Calculated properties

MoNbSi<sub>4</sub> (P4/mmm, #123) was studied in DFT-HSE06, where its elastic constant C<sub>33</sub> equals 484.9 GPa, its elastic constant C<sub>44</sub> equals 215.3 GPa, its ν<sub>H</sub> equals 0.169, its longitudinal acoustic velocity (polycrystalline average) equals 8.567 km s⁻¹, its speed of sound (shear waves, polycrystal) equals 5.409 km s⁻¹ and its θ<sub>D</sub> from elastic constants equals 737.7 K.
Within GAM, CsK<sub>2</sub>OBr (P4/mmm, #123) is found to have an elastic constant C<sub>33</sub> of 30.44 GPa, an elastic constant C<sub>44</sub> of 7.04 GPa, a ν<sub>H</sub> of 0.248, a longitudinal acoustic velocity (polycrystalline average) of 3.233 km s⁻¹, a speed of sound (shear waves, polycrystal) of 1.872 km s⁻¹ and a θ<sub>D</sub> from elastic constants of 190.4 K.
Within DFT-PBEsol, Zn<sub>3</sub>LaSi (I4mm, #107) is found to have an elastic constant C<sub>33</sub> of 134.2 GPa, an elastic constant C<sub>44</sub> of 74.99 GPa, an unscreened plasma energy averaged over polarisation directions of 3.738 eV, a bare in-plane plasma frequency ω<sub>p</sub>,ab of 4.168 eV, a c-axis Drude plasma frequency of 2.677 eV and a directionally averaged resistivity–mean free path product of 21.80 10⁻¹⁶ Ω m².
Within DFT-PBEsol, ScY<sub>2</sub>MgN (P4/mmm, #123) is found to have an elastic constant C<sub>33</sub> of 156.8 GPa, an elastic constant C<sub>44</sub> of 64.64 GPa, an unscreened plasma energy averaged over polarisation directions of 2.784 eV, a bare in-plane plasma frequency ω<sub>p</sub>,ab of 2.887 eV, a c-axis Drude plasma frequency of 2.566 eV and a directionally averaged resistivity–mean free path product of 19.44 10⁻¹⁶ Ω m².
Within DFT-HSE06, Pb<sub>3</sub>GeSn<sub>2</sub> (P3m1, #156) is found to have an elastic constant C<sub>33</sub> of 67.08 GPa, an elastic constant C<sub>44</sub> of 15.62 GPa, a ν<sub>H</sub> of 0.288, a longitudinal acoustic velocity (polycrystalline average) of 2.911 km s⁻¹, a speed of sound (shear waves, polycrystal) of 1.588 km s⁻¹ and a θ<sub>D</sub> from elastic constants of 159.4 K.
Y<sub>2</sub>CaTe<sub>3</sub> (P-3m1, #164) was studied in DFT-PBEsol, where its elastic constant C<sub>33</sub> equals 77.96 GPa, its elastic constant C<sub>44</sub> equals 46.36 GPa, its unscreened plasma energy averaged over polarisation directions equals 3.249 eV, its bare in-plane plasma frequency ω<sub>p</sub>,ab equals 3.775 eV, its c-axis Drude plasma frequency equals 1.784 eV and its directionally averaged resistivity–mean free path product equals 27.06 10⁻¹⁶ Ω m².
hafnon (hafnium silicate) was studied in DFT-PBEsol, where its elastic constant C<sub>33</sub> equals 491.9 GPa, its elastic constant C<sub>44</sub> equals 112.2 GPa, its ν<sub>H</sub> equals 0.296, its longitudinal acoustic velocity (polycrystalline average) equals 7.394 km s⁻¹, its speed of sound (shear waves, polycrystal) equals 3.982 km s⁻¹ and its θ<sub>D</sub> from elastic constants equals 600.7 K.
Within DFT-PBEsol, AgZn2AlO4 (I-42m) is found to have an elastic constant C<sub>33</sub> of 144.7 GPa, an elastic constant C<sub>44</sub> of 31.31 GPa, a ν<sub>H</sub> of 0.404, a longitudinal acoustic velocity (polycrystalline average) of 5.575 km s⁻¹, a speed of sound (shear waves, polycrystal) of 2.241 km s⁻¹ and a θ<sub>D</sub> from elastic constants of 329.5 K.
NiNb<sub>5</sub> (P4/mmm, #123) was studied in AM05, where its elastic constant C<sub>33</sub> equals 279.1 GPa, its elastic constant C<sub>44</sub> equals 29.89 GPa, its ν<sub>H</sub> equals 0.410, its longitudinal acoustic velocity (polycrystalline average) equals 5.243 km s⁻¹, its speed of sound (shear waves, polycrystal) equals 2.044 km s⁻¹ and its θ<sub>D</sub> from elastic constants equals 270.9 K.
PdRhHf<sub>4</sub> (P4/mmm, #123) was studied in DFT-PBEsol, where its elastic constant C<sub>33</sub> equals 184.1 GPa, its elastic constant C<sub>44</sub> equals 79.73 GPa, its unscreened plasma energy averaged over polarisation directions equals 4.351 eV, its bare in-plane plasma frequency ω<sub>p</sub>,ab equals 4.588 eV, its c-axis Drude plasma frequency equals 3.833 eV and its directionally averaged resistivity–mean free path product equals 11.99 10⁻¹⁶ Ω m².
Within r2SCAN+rVV10, CrSnInF<sub>6</sub> (P3, #143) (remark: doubtful) is found to have an elastic constant C<sub>33</sub> of 19.67 GPa, an elastic constant C<sub>44</sub> of 16.28 GPa, a maximum local spin moment of 2.530 μ_B and a ν<sub>H</sub> of 0.268.
RuRhTa (P6<sub>3</sub>/mmc, #194) was studied in DFT-HSE06, where its elastic constant C<sub>33</sub> equals 520.0 GPa, its elastic constant C<sub>44</sub> equals 58.04 GPa, its ν<sub>H</sub> equals 0.342, its longitudinal acoustic velocity (polycrystalline average) equals 5.378 km s⁻¹, its speed of sound (shear waves, polycrystal) equals 2.638 km s⁻¹ and its θ<sub>D</sub> from elastic constants equals 358.6 K.
Ga<sub>2</sub>Cu<sub>2</sub>Y (I4/mmm, #139) was studied in DFT-PBEsol, where its elastic constant C<sub>33</sub> equals 134.5 GPa, its elastic constant C<sub>44</sub> equals 56.59 GPa, its unscreened plasma energy averaged over polarisation directions equals 6.251 eV, its bare in-plane plasma frequency ω<sub>p</sub>,ab equals 6.598 eV, its c-axis Drude plasma frequency equals 5.493 eV and its directionally averaged resistivity–mean free path product equals 9.789 10⁻¹⁶ Ω m².
InYSc<sub>6</sub>O<sub>12</sub> (R-3, #148) was studied in DFT-PBEsol, where its elastic constant C<sub>33</sub> equals 243.4 GPa, its elastic constant C<sub>44</sub> equals 72.61 GPa, its ν<sub>H</sub> equals 0.318, its longitudinal acoustic velocity (polycrystalline average) equals 7.726 km s⁻¹, its speed of sound (shear waves, polycrystal) equals 3.993 km s⁻¹ and its θ<sub>D</sub> from elastic constants equals 576.0 K.
Within DFT-PBEsol, NiCoHfSi<sub>3</sub> (R3m, #160) is found to have an elastic constant C<sub>33</sub> of 265.3 GPa, an elastic constant C<sub>44</sub> of 50.54 GPa, a ν<sub>H</sub> of 0.334, a longitudinal acoustic velocity (polycrystalline average) of 5.879 km s⁻¹, a speed of sound (shear waves, polycrystal) of 2.936 km s⁻¹ and a θ<sub>D</sub> from elastic constants of 403.9 K.
Within DFT-PBEsol, AgIr<sub>2</sub>Ru<sub>3</sub> (P3m1, #156) is found to have an elastic constant C<sub>33</sub> of 504.6 GPa, an elastic constant C<sub>44</sub> of 104.3 GPa, an unscreened plasma energy averaged over polarisation directions of 7.133 eV, a bare in-plane plasma frequency ω<sub>p</sub>,ab of 8.048 eV, a c-axis Drude plasma frequency of 4.805 eV and a directionally averaged resistivity–mean free path product of 5.677 10⁻¹⁶ Ω m².
Within DFT-PBEsol, YAg<sub>2</sub>KCl<sub>6</sub> (R-3, #148) is found to have an elastic constant C<sub>33</sub> of 18.89 GPa, an elastic constant C<sub>44</sub> of 4.69 GPa, a ν<sub>H</sub> of 0.339, a longitudinal acoustic velocity (polycrystalline average) of 2.660 km s⁻¹, a speed of sound (shear waves, polycrystal) of 1.312 km s⁻¹ and a θ<sub>D</sub> from elastic constants of 142.8 K.
Within PBEsol+D3, LiInO2 (R-3m) is found to have an elastic constant C<sub>33</sub> of 140.4 GPa, an elastic constant C<sub>44</sub> of 41.24 GPa, a ν<sub>H</sub> of 0.274, a longitudinal acoustic velocity (polycrystalline average) of 5.460 km s⁻¹, a speed of sound (shear waves, polycrystal) of 3.045 km s⁻¹ and a θ<sub>D</sub> from elastic constants of 456.6 K.
Zn<sub>2</sub>InNi<sub>2</sub>Ca (P-3m1, #164) was studied in DFT-PBEsol, where its elastic constant C<sub>33</sub> equals 72.88 GPa, its elastic constant C<sub>44</sub> equals 35.83 GPa, its ν<sub>H</sub> equals 0.281, its longitudinal acoustic velocity (polycrystalline average) equals 4.319 km s⁻¹, its speed of sound (shear waves, polycrystal) equals 2.383 km s⁻¹ and its θ<sub>D</sub> from elastic constants equals 307.5 K.
Within DFT-PBEsol, AuIrTi<sub>4</sub> (P4/mmm, #123) is found to have an elastic constant C<sub>33</sub> of 187.1 GPa, an elastic constant C<sub>44</sub> of 107.2 GPa, an unscreened plasma energy averaged over polarisation directions of 3.440 eV, a bare in-plane plasma frequency ω<sub>p</sub>,ab of 3.747 eV, a c-axis Drude plasma frequency of 2.724 eV and a directionally averaged resistivity–mean free path product of 16.27 10⁻¹⁶ Ω m².
PtKRbH<sub>2</sub> (R3m, #160) was studied in DFT (LDA), where its elastic constant C<sub>33</sub> equals 33.97 GPa, its elastic constant C<sub>44</sub> equals 5.65 GPa, its ν<sub>H</sub> equals 0.347, its longitudinal acoustic velocity (polycrystalline average) equals 2.479 km s⁻¹, its speed of sound (shear waves, polycrystal) equals 1.199 km s⁻¹ and its θ<sub>D</sub> from elastic constants equals 138.6 K.
Zr2Sn (I4/mcm) was studied in HISS, where its elastic constant C<sub>33</sub> equals 242.3 GPa, its elastic constant C<sub>44</sub> equals 92.16 GPa, its ν<sub>H</sub> equals 0.234, its longitudinal acoustic velocity (polycrystalline average) equals 5.490 km s⁻¹, its speed of sound (shear waves, polycrystal) equals 3.235 km s⁻¹ and its θ<sub>D</sub> from elastic constants equals 377.4 K.
Zr<sub>2</sub>Ge (I4/mcm, #140) was studied in DFT (LDA), where its elastic constant C<sub>33</sub> equals 249.6 GPa, its elastic constant C<sub>44</sub> equals 114.7 GPa, its ν<sub>H</sub> equals 0.222, its longitudinal acoustic velocity (polycrystalline average) equals 5.880 km s⁻¹, its speed of sound (shear waves, polycrystal) equals 3.517 km s⁻¹ and its θ<sub>D</sub> from elastic constants equals 434.8 K.
magnesium hexafluorostannate (MgSnF<sub>6</sub>) (P312, #149) was studied in vdW-DF2, where its elastic constant C<sub>33</sub> equals 111.4 GPa, its elastic constant C<sub>44</sub> equals 49.04 GPa, its ν<sub>H</sub> equals 0.228, its longitudinal acoustic velocity (polycrystalline average) equals 4.844 km s⁻¹, its speed of sound (shear waves, polycrystal) equals 2.876 km s⁻¹ and its θ<sub>D</sub> from elastic constants equals 401.4 K.
Within DFT-PBEsol, Ni<sub>2</sub>PtIrGe<sub>2</sub> (P4mm, #99) is found to have an elastic constant C<sub>33</sub> of 360.5 GPa, an elastic constant C<sub>44</sub> of 36.72 GPa, an unscreened plasma energy averaged over polarisation directions of 3.510 eV, a bare in-plane plasma frequency ω<sub>p</sub>,ab of 3.496 eV, a c-axis Drude plasma frequency of 3.537 eV and a directionally averaged resistivity–mean free path product of 16.11 10⁻¹⁶ Ω m².
TaHfS3Se (P3m1) was studied in rVV10, where its elastic constant C<sub>33</sub> equals 48.64 GPa, its elastic constant C<sub>44</sub> equals 12.25 GPa and its ν<sub>H</sub> equals 0.236.
Within DFT-PBEsol, V<sub>3</sub>TiC<sub>2</sub>N<sub>2</sub> (I4/mmm, #139) is found to have an elastic constant C<sub>33</sub> of 650.7 GPa, an elastic constant C<sub>44</sub> of 180.3 GPa, a ν<sub>H</sub> of 0.232, a longitudinal acoustic velocity (polycrystalline average) of 10.09 km s⁻¹, a speed of sound (shear waves, polycrystal) of 5.965 km s⁻¹ and a θ<sub>D</sub> from elastic constants of 952.8 K.
TaZrSi (I4/mmm, #139) was studied in HSE12, where its elastic constant C<sub>33</sub> equals 350.6 GPa, its elastic constant C<sub>44</sub> equals 102.7 GPa and its ν<sub>H</sub> equals 0.298.
Within DFT-PBEsol, BaCa2PBi (P4mm) is found to have an elastic constant C<sub>33</sub> of 27.34 GPa, an elastic constant C<sub>44</sub> of 8.53 GPa, a ν<sub>H</sub> of 0.298, a longitudinal acoustic velocity (polycrystalline average) of 3.305 km s⁻¹, a speed of sound (shear waves, polycrystal) of 1.772 km s⁻¹ and a θ<sub>D</sub> from elastic constants of 176.6 K.
Within DFT-PBEsol, Ga<sub>7</sub>As<sub>6</sub>Sb (I-4m2, #119) is found to have an elastic constant C<sub>33</sub> of 103.8 GPa, an elastic constant C<sub>44</sub> of 50.79 GPa, a ν<sub>H</sub> of 0.244, a Vickers hardness (empirical model) of 6.143 GPa, a longitudinal acoustic velocity (polycrystalline average) of 4.737 km s⁻¹ and a speed of sound (shear waves, polycrystal) of 2.756 km s⁻¹.
Within PBEsol+D3, magnesium gallium selenide (MgGa<sub>2</sub>Se<sub>4</sub>) (P-42m, #111) is found to have an elastic constant C<sub>33</sub> of 54.99 GPa, an elastic constant C<sub>44</sub> of 25.27 GPa, a ν<sub>H</sub> of 0.305, a longitudinal acoustic velocity (polycrystalline average) of 3.939 km s⁻¹, a speed of sound (shear waves, polycrystal) of 2.084 km s⁻¹ and a θ<sub>D</sub> from elastic constants of 239.0 K.
YGeS (P4/nmm, #129) was studied in DFT-PBEsol, where its elastic constant C<sub>33</sub> equals 154.9 GPa, its elastic constant C<sub>44</sub> equals 38.64 GPa, its ν<sub>H</sub> equals 0.236, its longitudinal acoustic velocity (polycrystalline average) equals 5.542 km s⁻¹, its speed of sound (shear waves, polycrystal) equals 3.256 km s⁻¹ and its θ<sub>D</sub> from elastic constants equals 394.6 K.